At the HSE06 + spin-orbit coupling level, Cu3AsSeS3 [Cm] shows a undoped Seebeck coefficient (300 K) of -18 μV/K, a undoped Seebeck coefficient (600 K) of 4 μV/K and a undoped Seebeck coefficient (900 K) of 33 μV/K.
According to r2SCAN + spin-orbit coupling, MgN2Zn2 [P-3m1] (remark: The undoped crystal's own electrons and holes change the coefficient by 10 μV/K or more up to 10¹⁸ per cm³ at 600 K and up to 10¹⁹ at 900 K, and the second set's often at heavier doping and lower temperature too. Those values, of which some even have their sign reversed, hang on the gap, and on giving electrons and holes the same relaxation time. r2SCAN usually makes a gap too narrow. HSE06 gives these bands a gap of 1.45 eV) has a undoped Seebeck coefficient (a, 600 K) of -392 μV/K, a undoped Seebeck coefficient (a, 900 K) of -246 μV/K, a undoped Seebeck coefficient (c, 600 K) of -540 μV/K and a undoped Seebeck coefficient (c, 900 K) of -365 μV/K.
According to r2SCAN + spin-orbit coupling, AgCdCuSiTe4 [I-4] (remark: The undoped crystal's own electrons and holes change the coefficient by 10 μV/K or more up to 10¹⁸ per cm³ at 600 K and up to 10¹⁹ at 900 K, and the second set's often at heavier doping and lower temperature too. Those values, of which some even have their sign reversed, hang on the gap, and on giving electrons and holes the same relaxation time. r2SCAN usually makes a gap too narrow. HSE06 gives these bands a gap of 0.96 eV) has a undoped Seebeck coefficient (300 K) of -558 μV/K, a undoped Seebeck coefficient (600 K) of -270 μV/K and a undoped Seebeck coefficient (900 K) of -179 μV/K.
According to HSE06 + spin-orbit coupling, half-Heusler BiHfIr has a undoped Seebeck coefficient (300 K) of -49 μV/K, a undoped Seebeck coefficient (600 K) of -43 μV/K and a undoped Seebeck coefficient (900 K) of -33 μV/K.
According to HSE06 + spin-orbit coupling, Cu3PSSe3 [Cm] has a undoped Seebeck coefficient (600 K) of -36 μV/K and a undoped Seebeck coefficient (900 K) of -13 μV/K.
At the r2SCAN + spin-orbit coupling level, Cu2HgSiTe3Se [Cm] (remark: The undoped crystal's own electrons and holes change the coefficient by 10 μV/K or more up to 10¹⁸ per cm³ at 300 K, up to 10¹⁹ at 600 K and up to 10²⁰ at 900 K, and the second set's often at heavier doping and lower temperature too. Those values, of which some even have their sign reversed, hang on the gap, and on giving electrons and holes the same relaxation time. r2SCAN usually makes a gap too narrow. HSE06 gives these bands a gap of 0.59 eV) shows a undoped Seebeck coefficient (300 K) of -53 μV/K, a undoped Seebeck coefficient (600 K) of -62 μV/K and a undoped Seebeck coefficient (900 K) of -66 μV/K.
At the r2SCAN + spin-orbit coupling level, HoSe2Tl [R-3m] shows a undoped Seebeck coefficient (a, 900 K) of 209 μV/K and a undoped Seebeck coefficient (c, 900 K) of 547 μV/K.
At the HSE06 + spin-orbit coupling level, Al3BC [P63/mmc] shows a undoped Seebeck coefficient (a, 600 K) of -217 μV/K, a undoped Seebeck coefficient (a, 900 K) of -137 μV/K, a undoped Seebeck coefficient (c, 600 K) of -793 μV/K and a undoped Seebeck coefficient (c, 900 K) of -602 μV/K.
According to HSE06 + spin-orbit coupling, AsCdGeP [Cc] has a undoped Seebeck coefficient (best conducting, 600 K) of -470 μV/K, a undoped Seebeck coefficient (best conducting, 900 K) of -356 μV/K, a undoped Seebeck coefficient (second, 600 K) of -606 μV/K, a undoped Seebeck coefficient (second, 900 K) of -393 μV/K, a undoped Seebeck coefficient (third, 600 K) of -647 μV/K and a undoped Seebeck coefficient (third, 900 K) of -411 μV/K.
At the r2SCAN + spin-orbit coupling level, Al2AsP [I-42d] shows a undoped Seebeck coefficient (900 K) of -335 μV/K.
At the r2SCAN + spin-orbit coupling level, GaAlSb2 [P-4m2] (remark: The undoped crystal's own electrons and holes change the coefficient by 10 μV/K or more up to 10¹⁸ per cm³ at 600 K and up to 10¹⁹ at 900 K, and the second set's often at heavier doping and lower temperature too. Those values hang on the gap, and on giving electrons and holes the same relaxation time. r2SCAN usually makes a gap too narrow. HSE06 gives these bands a gap of 0.86 eV) shows a undoped Seebeck coefficient (300 K) of -414 μV/K, a undoped Seebeck coefficient (600 K) of -221 μV/K and a undoped Seebeck coefficient (900 K) of -159 μV/K.
At the r2SCAN + spin-orbit coupling level, AuCsTe [Pmma] shows a undoped Seebeck coefficient (900 K) of -434 μV/K.